First-principles data

SCAN gives Cd3TeSSe (space group Cm) (remark: doubtful: it includes the strain energy of another functional's geometry) an energy of mixing from Cd3S2Se and Cd3Te2Se in the Cm structure of 11.28 meV/atom.